The reaction O-H* + MoO2Cl2 → O-MoO2Cl* + HCl at a full inhibitor layer of hexamethyldisilazane (bound by SiMe3(NHSiMe3) + H* → SiC3H9* + SiC3H11N; 2.8 per nm²), less one molecule per cell, on a-SiO₂ (4.1 OH/nm²) (at a gas pressure of 10 Pa, in a 1.45 nm² simulation cell) was studied in transition-state theory on optB88-vdW//r2SCAN+rVV10 (remark: not checked against measurements; one patch of a glass that a learned potential made; the slab has a lower form; with estimated vibrations), where its log10(r_net / s⁻¹) per site at 250 °C, competing reactions neglected equals -1.4, its log10(r_net / s⁻¹) per site at 400 °C, competing reactions neglected equals -1.1 and its log10(r_net / s⁻¹) per site at 550 °C, competing reactions neglected equals -0.9. Within ωB97M-V//ωB97X-D3(BJ), gaseous FeCp(OH) (name: (cyclopentadienyl)(hydroxo)iron) (remark: not checked against measurements) is found to have a vertical first electron affinity of 0.52 eV, an adiabatic EA of 0.67 eV and an anion VDE of 0.82 eV. Within HSE06//r2SCAN+rVV10, pristine rutile TiO₂(110) after substitution of 2 Cl for each of 2.6 O/nm² (A = 1.15 nm² per surface cell) (remark: a rebuilt layer, which a real surface needn't reach; sensitive to the slab's thickness) is found to have a shift of the vacuum level from the unmodified surface, relative to the potential deep in the slab of 0.94 eV. Within rev-vdW-DF2, atomic N on the Rh(111) surface (the most weakly bound atom of an adsorbed layer of 5.3 N atoms/nm² (3 per cell), with the others left on the surface, most stable site) is found to have a signed vertical distance of N above the clean slab's top atoms of 1.15 angstrom, a closest nitrogen–rhodium contact distance of 1.90 angstrom, a distance from N to its nearest N neighbor in the adlayer of 4.66 angstrom and a N Bader charge of -0.62 e. Within r2SCAN+rVV10, ZnEt2 adsorbed on bare Si0.5Ge0.5(100), with buckled dimers (p(2×2)) (molecularly adsorbed at 0.82 per nm²) (remark: one random arrangement of the alloy; at best metastable, as a reacted form is lower in r2SCAN+rVV10) is found to have a deformation energy of the surface of 0.03 eV, a molecular deformation energy on adsorption of 0.06 eV, a ΔE_int of the deformed adsorbate and slab of -0.92 eV and a ΔEc,nl on adsorption (nonlocal dispersion term) of -0.43 eV. gaseous RuCl3Br (name: bromotrichlororuthenium) was studied in PBE0-D3(BJ)//ωB97X-D3(BJ) (remark: not checked against measurements; a ground state's spin is unsure), where its vertical IP equals 9.35 eV, its adiabatic ionization energy equals 9.30 eV, its vertical first electron affinity equals 2.94 eV and its adiabatic EA equals 4.06 eV. Within HSE06 on r2SCAN geometries, a Zn atom (bonded to 4 O at 1.89 to 2.03 Å) in amorphous indium gallium zinc oxide with an atomic ratio of In:Ga:Zn = 4:2:3 (pristine structure from quench run 3) (remark: such values missed their lab check; a learned potential made the glass) is found to have a ⁶⁷Zn quadrupolar coupling constant C_Q of 16.0 MHz. Within transition-state theory on HSE06-D3(BJ)//r2SCAN+rVV10, the reaction Si-H* + HfBr4 → Si-HfBr3* + HBr (ligand exchange on a hydrogen-ended surface) on H-passivated Si(100)-(2×1), each dimer atom bonded to one H (lateral cell area of 1.18 nm²) (remark: not checked against measurements; the products lie above the transition state) is found to have a decadic logarithm of the rate per available site in 1/s, from the gas phase over the barrier, at 1 Torr and 100 °C of -10.5, a decadic logarithm of the rate per available site in 1/s, from the gas phase over the barrier, at 1 Torr and 200 °C of -8.0, a decadic logarithm of the rate per available site in 1/s, from the gas phase over the barrier, at 1 Torr and 300 °C of -6.4, a decadic logarithm of the rate per available site in 1/s, from the gas phase over the barrier, at 1 Torr and 400 °C of -5.2, a log10 k (s⁻¹) for barrier crossing from the adsorbed state, 100 °C of -7.8 and a log10 k (s⁻¹) for barrier crossing from the adsorbed state, 200 °C of -3.3. Within r2SCAN on PBEsol geometries, the Mo vacancy at the ⟨100⟩ edge dislocation in Mo [Im-3m] (Burgers vector ⟨100⟩, line along ⟨011⟩, glide plane (011), one defect per 8.9 Å of line) (remark: this method missed its lab check in other metals) is found to have a defect–dislocation binding energy, positive for attraction of 2.52 eV. Within rev-vdW-DF2, the band of the bend of OH bonded to Ga (mixed with the wag of OH2 bonded to Ga; the higher in wavenumber of 2 such; 7 modes per cell) on GaN(0001) with H₂O on one quarter of the topmost Ga atoms and OH on all the others (A_cell = 1.0 nm²) (remark: the slab has an unscreened polarization field) is found to have an intensity-weighted band center in the harmonic approximation of 968 1/cm. the electron-induced loss of a singly charged fluorine cation from gas-phase SnF₃(NH₂) leaving neutral SnF₂(NH₂) and 2 free electrons was studied in CCSD(T)//ωB97X-D3(BJ) (remark: not checked against measurements), where its thermodynamic energy threshold E_thr at 0 K equals 22.10 eV. cyclo[CH(SiCl)CHCHCHCH] adsorbate on the Ru/Si-terminated (110) facet of RuSi (CsCl type) was studied in r2SCAN+rVV10//rev-vdW-DF2 (remark: the same calculation in rev-vdW-DF2 missed its lab check), where its energy of formation from HCl(g), SiH₄(g), CH₄(g) and H₂(g) equals 3.75 eV. polar orthorhombic (Pca21) Hf0.5Zr0.5O2 with Ge on 6.25% of the cation sites ((111) film at +2% biaxial strain, one quasi-random Hf15Zr15Ge2O64 cell, uniform polarization reversal through the tetragonal structure) was studied in r2SCAN+rVV10 (remark: the tetragonal structure is distorted), where its transition-state volume per cation equals 34.15 Å³ and its calculated band-gap energy (at the transition state) equals 4.53 eV. the gas-phase dissociation SnMeBr3 → SnMeBr2 + Br was studied in r2SCAN-D4//ωB97X-D3(BJ) (remark: not checked against measurements), where its dissociation energy at 0 K equals 3.15 eV. Within PBEsol + Landauer transport, O interstitial at the asymmetric Σ27 (1 -4 1)/(-11 -4 5) grain boundary in fcc Cu (35.4° misorientation) (number 2 of 91 candidate sites, most stable first, ranked by a machine-learned force field, solute areal density 1.23 nm⁻²) (remark: the same calculation in r2SCAN missed its lab check on pure metals' clean boundaries) is found to have a solute-induced increase in specific grain boundary resistance of 0.126 fΩ m², a specific resistance (resistance × area) of 0.294 fΩ m², a mean reflection coefficient for electrons of 25.0 % and a Landauer–Büttiker conductance per unit area of 0.8504 ×10¹⁵ S/m². Within transition-state theory on r2SCAN+rVV10, the reaction Si-N + HF → Si-F + H-N of one molecule with one Si-N bond in amorphous Si₅₂N₅₆H₁₆ (a model of Si-rich SiN:H at 13 at.% H concentration) (Si bonded to 3 N and 1 Si is attacked and N bonded to 3 Si leaves, its back bonds at 113° and 116° to the one 1.75 Å bond chosen for a low TS) (remark: not checked against measurements; the glass is a bond-switching model; rough, as the saddle's unstable mode wasn't resolved; the attacked bond doesn't fully break; no tunnelling or back reaction) is found to have a log10(A/s⁻¹) at 900 °C (ZPE term included in A) of 12.6. the Langmuir–Hinshelwood step H₂O* + O* → 2 OH* on the Si termination of TaSi₂(10-12) was studied in harmonic transition-state theory on r2SCAN+rVV10//rev-vdW-DF2 (remark: the same calculation in rev-vdW-DF2 missed its lab check on barriers; the surface itself rearranges), where its common logarithm of the rate constant of the forward reaction in s⁻¹ per site, at 200 °C and unit coverages equals 10.8, its common logarithm of the rate constant of the forward reaction in s⁻¹ per site, at 300 °C and unit coverages equals 10.9 and its common logarithm of the rate constant of the forward reaction in s⁻¹ per site, at 400 °C and unit coverages equals 11.0. the gas-phase ion-pair formation e⁻ + HfCl2(OEt) → HfCl2⁻ + OEt⁺ (rearranged) + e⁻ was studied in ωB97M-V//ωB97X-D3(BJ) (remark: not checked against measurements), where its thermodynamic energy threshold E_thr at 0 K equals 10.10 eV. Within r2SCAN ΔSCF, an O atom (of a hydroxyl; neighbours Zn at 2.01 Å (which has 4 O), In at 2.15 Å (5 O), In at 2.23 Å (7 O); H at 0.997 Å; 1.0 Å from the defect) at interstitial H (charge -1; as a hydroxyl; nearest metals Zn at 2.4 Å, Zn at 2.5 Å, In at 2.5 Å, In at 2.6 Å and In at 2.7 Å) in amorphous In-Zn mixed oxide with a molar In-to-Zn ratio of 1:1 (remark: a learned potential made the glass; it may ionize in a larger cell; metals trap two of the electrons, and in HSE06 such forms are almost never as stable as charge +1; includes a lasting rearrangement of the glass; without the cell's charged background, about 0.2 eV higher per unit of positive charge) is found to have an O 1s core-level shift (CLS) from the mean O binding energy in the pristine film of 1.23 eV. calcium-doped Hf₀.₅Zr₀.₅O₂ in the polar Pca2_1 phase, Ca on 6.25% of cation sites with compensating V_O on 3.12% of O sites ((001)-oriented film, ε = 0% (biaxial), one Hf₁₅Zr₁₅Ca₂O₆₂ special quasirandom structure, monodomain, x1 along the long cell axis, x3 along P referenced to fluorite) was studied in r2SCAN+rVV10 (remark: not checked against measurements), where its C11 equals 359 GPa, its C22 equals 371 GPa, its C33 equals 375 GPa, its C23 equals 127 GPa, its C13 equals 118 GPa and its C12 equals 147 GPa. the reaction SiC* → C* + Si* on Si-terminated tetragonal MoSi2(112) was studied in r2SCAN+rVV10//rev-vdW-DF2 (remark: not checked against measurements; the surface itself rearranges), where its ΔE_rxn (species adsorbed separately) equals 0.82 eV. Si cluster model SiH(SiH₃)₂-H undergoing Si-H oxidation by aqueous HO₂⁻ (1 further explicit water, etchant at 1 mol/L, multistep oxidation) was studied in r2SCAN-D4/SMD//B3LYP-D4 (remark: this method missed its lab check; with so few waters the separated reactants lie too high, so the etchant seems too reactive), where its free energy of activation ΔG_act (25 °C, max. rise from reactants or any prior minimum) equals 24.2 kJ mol⁻¹ and its log10(k_Eyring/s⁻¹) per bond at 25 °C with 1 mol/L etchant equals 8.6. the Σ3 (112)[1-10] symmetric tilt grain boundary in fcc Au was studied in r²SCAN, where its radius of the largest interstitial hole, to the nearest nucleus equals 2.20 angstrom. V_In in bixbyite In₂O₃ [Ia-3] (charge 0, spin 1/2, on the In site with 6 O at a mean 2.19 Å, about C2 symmetry, nucleus: In with 6 O at 2.10 to 2.31 Å, 4.47 Å from the atom with the most spin, mean of 2 alike) was studied in DD-PBE0 on HSE06 geometries (remark: the isotropic part lacks core polarization), where its Fermi contact hyperfine parameter a of ¹¹⁵In equals -2.26 MHz and its axial component of the ¹¹⁵In hyperfine tensor, (A∥ − a_iso)/2 equals 0.14 MHz.